DFT results

## AlB2-type HfB2 [P6/mmm]
PBEsol results
unit-cell parameter a: 3.126 angstrom
unit-cell edge length c: 3.450 angstrom
density: 11.38 g/cm3
nearest-neighbor distance averaged over all atoms: 2.035 angstrom
Hf–neighbour distance averaged over the 12 closest atoms: 2.497 angstrom
expt.: a = 3.141 Å (hexagonal), density = 11.2 g/cm³ (hexagonal, theoretical density)

## rock-salt ZrN [Fm-3m]
PBEsol results
unit-cell parameter a: 4.552 angstrom
density: 7.409 g/cm3
nearest-neighbor distance averaged over all atoms: 2.276 angstrom
shortest Zr nearest-neighbour distance: 2.276 angstrom
maximum distance from Zr to its first-shell neighbors: 2.276 angstrom
expt.: a = 4.56 Å (cubic, 298 K), density = 7.349 g/cm³ (NaCl type, X-ray density)

## potassium palladium bromide (K2PdBr4) [P4/mmm]
PBEsol results
unit-cell parameter a: 7.343 angstrom
unit-cell edge length c: 4.300 angstrom
density: 3.611 g/cm3
nearest-neighbor distance averaged over all atoms: 2.702 angstrom
expt.: a = 7.403, c = 4.293 Å, density = 3.559 g/cm³

## scandium aluminum nitride (ScAlN2) [R-3m], (0001) in-plane biaxial strain of -0.8%
PBEsol results
unit-cell parameter a: 3.009 angstrom
unit-cell edge length c: 14.74 angstrom
density: 4.308 g/cm3
nearest-neighbor distance averaged over all atoms: 2.101 angstrom
shortest Sc nearest-neighbour distance: 2.185 angstrom
maximum distance from Sc to its first-shell neighbors: 2.185 angstrom